Simulation summary

Formula; Symmetry; Theory; Result
orthorhombic MnPd14Te; Amm2, #38; DFT (r2SCAN); electronic density of states N(E_F) with SO coupling 1.15 per eV per atom
BaCa3Ir; P63/mmc; DFT (r2SCAN); "volume magnetization μ_0M 0.037 T; spin polarization of the density of states at the Fermi level 3 %"